Simulation summary

| crystal | space group | theory | calculated band gap [eV] |
|---|---|---|---|
| O1 Se1 Zr1 | R3̄m, rhombohedral | r2SCAN+rVV10 | 1.5 |
| MoN2 | P-6m2 | r2SCAN | 1.0 |
| Ba2SrI3Br3 | P-6 | HSE06 | 4.5 |
| Tl4TeO5 | P-1 | HSE06 | 1.8 |